First-principles data

Q: What does harmonic transition-state theory on r2SCAN+rVV10//rev-vdW-DF2 give for the reaction CHNH2* → NH2* + CH* on Mo(111) (remark: the same calculation in rev-vdW-DF2 missed its lab check on barriers)?
A: The 200 °C forward rate constant, log10(k/s⁻¹) is 8.9, the 300 °C forward rate constant, log10(k/s⁻¹) is 9.7, the 400 °C forward rate constant, log10(k/s⁻¹) is 10.2 and the common logarithm of the rate constant of the back reaction in s⁻¹ per site, at 300 °C and unit coverages is -3.8.

Q: What does harmonic transition-state theory on r2SCAN+rVV10//rev-vdW-DF2 give for the reaction CCO* → CO* + C* on Ru(0001) (remark: the same calculation in rev-vdW-DF2 missed its lab check on barriers)?
A: The 200 °C forward rate constant, log10(k/s⁻¹) is 9.8, the 300 °C forward rate constant, log10(k/s⁻¹) is 10.2, the 400 °C forward rate constant, log10(k/s⁻¹) is 10.6 and the common logarithm of the rate constant of the back reaction in s⁻¹ per site, at 300 °C and unit coverages is 2.9.

Q: What does harmonic transition-state theory on optB88-vdW//rev-vdW-DF2 give for the reaction Si2H6* → 2 SiH3* on Si-terminated C54-TiSi2(111) precovered with 4.4 CH3CH(CH3)O per nm² (slab cell with a surface area of 1.36 nm²) (remark: the same calculation in rev-vdW-DF2 missed its lab check on clean surfaces' barriers; the surface itself rearranges; the layer rearranges into a lower form than its reference; an adsorbed state may be short-lived; the layer has a lower arrangement that the search missed; counts from the reactant's rearranged layer; the top may be too high, as its layer is in a higher form than the reactant's; the search may have missed a lower arrangement of the layer; only an estimate, as no saddle converged)?
A: The 200 °C forward rate constant, log10(k/s⁻¹) is -7.6, the 300 °C forward rate constant, log10(k/s⁻¹) is -4.7 and the 400 °C forward rate constant, log10(k/s⁻¹) is -2.7.

Q: What does harmonic transition-state theory on r2SCAN+rVV10//rev-vdW-DF2 give for the reaction Al(CH3)2* → Al(CH3)* + CH3* on Al/Rh-terminated RhAl(110) (remark: the same calculation in rev-vdW-DF2 missed its lab check on barriers)?
A: The 200 °C forward rate constant, log10(k/s⁻¹) is 9.8, the 300 °C forward rate constant, log10(k/s⁻¹) is 10.4, the 400 °C forward rate constant, log10(k/s⁻¹) is 10.7 and the common logarithm of the rate constant of the back reaction in s⁻¹ per site, at 300 °C and unit coverages is 7.1.